Computed values

Q: What does HSE12 give for α-As$_2$Se$_3$ ((010) plane strained biaxially by +0.75%)?
A: The calculated band gap is 2.3 eV.
Measurements on unstrained As2Se3 (P21/c) find a band gap of 2.1 eV (crystalline).

Q: What does PET-MAD-S 1.6 (machine-learned potential) give for CdGa$_4$P$_4$S in R3m?
A: The shear modulus (VRH average) is 42.06 GPa, the Young's modulus E in the Hill approximation is 106.0 GPa, the elastic stiffness constant C$_{11}$ is 136.2 GPa, the elastic stiffness constant C$_{12}$ is 43.11 GPa, the elastic stiffness constant C$_{13}$ is 36.62 GPa and the elastic stiffness constant C$_{33}$ is 159.4 GPa.

Task: estimate the r2SCAN result for BaLaZn$_3$In in P3m1.
Answer: electronic density of states near the Fermi level (within about 0.4 eV) 0.668 states/eV per atom and highest Gamma-point phonon wavenumber of the calculated cell 165.7 cm-1

Q: What does r2SCAN give for ScHfP$_2$ in R-3m?
A: The bulk resistivity at room temperature is 17 micro-ohm cm.